Calculated properties

Crystal; Space group; System; Functional; Result
Mg2SnSiN4; I-4; -; DFT (PBE); "length of lattice vector a 4.738 Å; unit cell dimension c 8.889 Å; crystal density 4.184 g cm⁻³; mean NN distance 1.897 Å; minimum atomic pair distance r_min 1.775 Å"
MgZn2O3; Cm; neutral O vacancy (site 4 of 6), 36-atom cell, from the pure elements; r2SCAN+rVV10; E_form 4.25 eV